| formula | symmetry | case | method | result |
|---|---|---|---|---|
| LaCuO3 | R-3c | As substituting for Cu, 12.5% As | DFT-r2SCAN | lattice parameter a 5.517 Å; c lattice constant 13.21 Å; average of the 6 shortest interatomic distances from the doping site 1.829 Å; atomic volume change ΔΩ/Ω_0 1.404 % |
| LiPbBr3 | P21/m | Na substituting for Li, 1 in 6 | DFT-r2SCAN | lattice parameter a 7.327 Å; b 4.474 Å; c lattice constant 10.20 Å; average of the 4 shortest interatomic distances from the doping site 2.814 Å; atomic volume change ΔΩ/Ω_0 2.236 % |